First-principles data

r²SCAN ΔSCF on r²SCAN+rVV10 geometries run on bare monoclinic ZrO2(-111), surface Zr atom (bonded to 6 O, and to F of the adsorbate; 1.3 Å below the adsorbate-free surface's top heavy atom; one of 2 alike) beside reacted SiF4 (split into F3Si (on O and Zr) and F (on Zr)), coverage 0.75 per nm² (remark: its lab check passed, but had no case like this; its calibration, in a metal, may not carry over; other products may be lower; less sure for a transition metal in a compound) finished: Zr 3d5/2 core ionization energy (relative to the vacuum level of the surface with no adsorbate, calibrated using one experimental peak) = 186.86 eV